{"formula": "tetragonal W2Ge3", "sg": "I4/mmm", "xc": "DFT (LDA)", "N(E) within ~0.2 eV of E_F [states/eV per atom]": 0.478}
{"formula": "tetragonal HfTiSb", "sg": "I4mm", "case": "fixed TiNbSb cell", "xc": "DFT-PBEsol", "N(E) within ~0.2 eV of E_F [states/eV per atom]": 0.923, "average band velocity magnitude at E_F [10⁵ m/s]": 2.652, "direction-averaged Drude plasma frequency [eV]": 3.449, "bare in-plane plasma frequency ω_p,ab [eV]": 2.945, "ω_p ∥ c [eV]": 4.282, "mean ρ_0 × λ over crystal directions [10⁻¹⁶ Ω m²]": 12.75}
{"formula": "orthorhombic silver aluminium telluride (AgAlTe2)", "sg": "Pmn2_1", "xc": "rev-vdW-DF2", "N(E) within ~0.2 eV of E_F [states/eV per atom]": 0.034}
{"formula": "tetragonal RhLaSi", "sg": "P4/nmm", "xc": "r²SCAN+SOC", "N(E) within ~0.2 eV of E_F [states/eV per atom]": 0.758}
{"formula": "hexagonal SnPdLu", "sg": "P-62m", "xc": "PBEsol+U", "N(E) within ~0.2 eV of E_F [states/eV per atom]": 0.349}
{"formula": "Sc2PdCu", "sg": "P4/mmm", "xc": "DFT-PBEsol", "N(E) within ~0.2 eV of E_F [states/eV per atom]": 0.770, "average band velocity magnitude at E_F [10⁵ m/s]": 4.719, "direction-averaged Drude plasma frequency [eV]": 5.679, "bare in-plane plasma frequency ω_p,ab [eV]": 5.814, "ω_p ∥ c [eV]": 5.399, "mean ρ_0 × λ over crystal directions [10⁻¹⁶ Ω m²]": 8.292}
{"formula": "tetragonal BiZrSc", "sg": "P4/nmm", "xc": "HSEsol", "N(E) within ~0.2 eV of E_F [states/eV per atom]": 0.645}
{"formula": "hexagonal Ti2S", "sg": "P6_3/mmc", "case": "fixed Ti2Se cell", "xc": "optB86b-vdW", "N(E) within ~0.2 eV of E_F [states/eV per atom]": 0.826}